DFT results

PET-MAD-S 1.6 (machine-learned potential) predicts that a sheet of NiO2 has a lowest optical phonon at the zone centre (negative if imaginary) of 522.4 cm⁻¹.

PET-OMat-S (machine-learned potential) gives InGaAlN₃ (Imm2, No. 44) a lowest optical phonon at the zone centre (negative if imaginary) of 128.8 cm⁻¹.

GGA-PBEsol gives TlPbCl₂Br (Pmma, No. 51) a lowest optical phonon at the zone centre (negative if imaginary) of -39.65 cm⁻¹.

GGA-PBEsol gives AgCuSn2 (P3m1) a lowest optical phonon at the zone centre (negative if imaginary) of 31.63 cm⁻¹.

DFT-LDA gives rutile GeO2 (P42/mnm) a lowest optical phonon at the zone centre (negative if imaginary) of 104.3 cm⁻¹.

SevenNet-l3i5 (machine-learned potential) predicts that a free-standing 2D crystal of WSe₂ has a lowest optical phonon at the zone centre (negative if imaginary) of 128.4 cm⁻¹.

MACE-MPA-0 (machine-learned potential) predicts that Li₂S (Fm3̄m, No. 225) (using the Li₂Se cell parameters) has a lowest optical phonon at the zone centre (negative if imaginary) of 207.3 cm⁻¹.

GGA-PBE gives SbInS₂Te (Imm2, No. 44) a lowest optical phonon at the zone centre (negative if imaginary) of -139.4 cm⁻¹.

DFT-LDA predicts that Ba₂AgAuBi₂ (P6̄m2, No. 187) has a lowest optical phonon at the zone centre (negative if imaginary) of 16.07 cm⁻¹.

MACE-MPA-0 (machine-learned potential) predicts that Ti₃Ni₃GeSi₂ (P6̄2m, No. 189) has a lowest optical phonon at the zone centre (negative if imaginary) of 117.4 cm⁻¹.

PBE+D3(BJ) gives LuOI (P4/nmm, No. 129) (ε_biax = +2% in the (001) plane, all other strains zero) a lowest optical phonon at the zone centre (negative if imaginary) of 44.01 cm⁻¹, a mean electronic relative permittivity of 4.963, a long-wavelength refractive index (mean over directions) of 2.228 and a birefringence (extraordinary less ordinary index) of -0.232.

DFT-LDA predicts that ZnO (F4̄3m, No. 216) (+3.6% [001]/[110] shear strain) has a lowest optical phonon at the zone centre (negative if imaginary) of 398.4 cm⁻¹.

PBE+D3(BJ) gives WSeTe (P63mc) (+1% uniaxial strain along [11-20]) a lowest optical phonon at the zone centre (negative if imaginary) of 27.11 cm⁻¹.

Tersoff (force field) gives 4H-Ge (P63/mmc) (-1.5% biaxial strain in the (0001) plane) a lowest optical phonon at the zone centre (negative if imaginary) of 77.37 cm⁻¹.

SevenNet-0 (machine-learned potential) gives CsTlPb₂F₆ (R3, No. 146) a lowest optical phonon at the zone centre (negative if imaginary) of 35.89 cm⁻¹.

r2SCAN meta-GGA gives InBPSb (R3m, No. 160) (at 3 GPa) a lowest optical phonon at the zone centre (negative if imaginary) of 65.61 cm⁻¹.

PBE+D3(BJ) gives AlBNAs (P-6m2) (at 4.5 GPa) a lowest optical phonon at the zone centre (negative if imaginary) of -137.5 cm⁻¹.

r2SCAN meta-GGA gives ZrZn₃ (Fm3̄m, No. 225) a lowest optical phonon at the zone centre (negative if imaginary) of 139.7 cm⁻¹.

MACE-MPA-0 (machine-learned potential) gives NiCoB₂ (P2₁/m, No. 11) a lowest optical phonon at the zone centre (negative if imaginary) of 156.3 cm⁻¹.

PET-MAD-S 1.6 (machine-learned potential) predicts that MgZnI4 (I41/amd) has a lowest optical phonon at the zone centre (negative if imaginary) of -108.9 cm⁻¹.

r²SCAN+rVV10 gives CrF₂ (P2₁/c, No. 14) (-1.2% biaxial strain parallel to (100)) a lowest optical phonon at the zone centre (negative if imaginary) of 71.28 cm⁻¹.

PET-MAD-S 1.6+D3(BJ) (machine-learned potential) predicts that wurtzite CdS (P63mc) (-2.4% biaxial strain in the (0001) plane) has a lowest optical phonon at the zone centre (negative if imaginary) of 36.06 cm⁻¹.

PET-OMat-S (machine-learned potential) gives CoPtIr₂Si₄ (Pm, No. 6) a lowest optical phonon at the zone centre (negative if imaginary) of 83.70 cm⁻¹.

PET-MAD-S 1.6 (machine-learned potential) predicts that Ta₃VO₁₀ (Pm, No. 6) has a lowest optical phonon at the zone centre (negative if imaginary) of -158.1 cm⁻¹.

GGA-PBE gives ordered Ga₀.₂₅Al₀.₇₅N (P4̄3m, No. 215) a lowest optical phonon at the zone centre (negative if imaginary) of 241.0 cm⁻¹ and a mean electronic relative permittivity of 4.914.

GGA-PBE predicts that NaCaLaBr₆ (P312, No. 149) has a lowest optical phonon at the zone centre (negative if imaginary) of 33.96 cm⁻¹.

PET-OMat-S (machine-learned potential) gives HfWO₅ (Pmc2₁, No. 26) a lowest optical phonon at the zone centre (negative if imaginary) of 57.05 cm⁻¹.

PET-OMAD-S (machine-learned potential) predicts that ordered GeSe₀.₃₇₅Te₀.₆₂₅ (Cm, No. 8) has a lowest optical phonon at the zone centre (negative if imaginary) of 31.62 cm⁻¹.

GGA-PBEsol gives rutile NiF2 (P42/mnm) (+3% biaxial strain in the (001) plane) (remark: doubtful) a lowest optical phonon at the zone centre (negative if imaginary) of 107.3 cm⁻¹.

GGA-PBE gives TlO4I (F-43m) a lowest optical phonon at the zone centre (negative if imaginary) of -106.4 cm⁻¹.

DFT-LDA gives ordered GaSb₀.₇₅P₀.₂₅ (P4̄3m, No. 215) a lowest optical phonon at the zone centre (negative if imaginary) of 58.46 cm⁻¹.

PET-OMAD-S (machine-learned potential) gives PbGe₃ (P3m1, No. 156) a lowest optical phonon at the zone centre (negative if imaginary) of 24.02 cm⁻¹.